DFT results

Compound	System	Method	Rise of the GeH (at 18.22 fs) [Å]	Rise of the GeH (at 35.04 fs) [Å]	Rise of the GeH (at 57.9 fs) [Å]	Rise of the GeH (at 86.99 fs) [Å]	Rise of the GeH (at 119.75 fs) [Å]	Rise of the GeH (at 160.01 fs) [Å]
dimerized Si0.5Ge0.5(100) (2×1) with one H adsorbed on every dimer atom	recoil ejection of GeH from the surface, kick 50° from the outward normal at a random open azimuth to the group GeH as a whole, which has 2 Ge-Ge and 1 Ge-Si bonds to the surface and whose Ge lies 1.45 Å below the highest atom, 1.22 nm² cell at 0 K, one trajectory after a recoil of 9.039 eV	r2SCAN molecular dynamics	0.55	1.01	1.52	2.02	2.51	3.01